First-principles data

Hf(MeCp)(CH3) adsorbed on Hf/N-terminated HfN(100) / RPBE//rev-vdW-DF2 (remark: the same calculation in rev-vdW-DF2 missed its lab check) / formation energy (reference species: Hf(s), CH$_{4}$(g), H$_{2}$(g)): 6.99 eV
H interstitial defect in the vicinity of the orthorhombic HfO$_{2}$(100)/a-SiO$_{2}$ interface, 0.7 Å into the amorphous SiO2 from interface 1, bonded to 1 O at charge +1, bonded to 1 Si at charge -1, Fermi level at the VBM of orthorhombic HfO2, against H2 molecules / HISS (remark: one site in one model; not checked against measurements) / defect formation energy in charge state +1: -4.63 eV / defect formation energy in charge state 0: 3.38 eV / defect formation energy in charge state -1: 4.98 eV
Al-terminated RuAl(100) with 11.2 H per nm² preadsorbed plus a further adsorbed H atom, periodic surface cell of 1.61 square nanometres / optB88-vdW//rev-vdW-DF2 (remark: the same calculation in rev-vdW-DF2 missed its lab check on clean surfaces) / formation energy relative to H$_{2}$(g): -0.27 eV
interstitial O atom near the interface of a HfSiO$_{4}$ layer on Si(001), 0.8 Å into the amorphous HfSiO4 from interface 2, the lower (001) face of Si against HfSiO4, bonded to 2 Hf at charge 0, bonded to 1 Hf + 1 Si at charge -2, Fermi level at the VBM of Si, against O2 molecules / r²SCAN (remark: one site in one model; includes a wider rearrangement of the stack; the defect moves or rebonds away from this site; not checked against measurements) / defect formation energy in charge state 0: -2.61 eV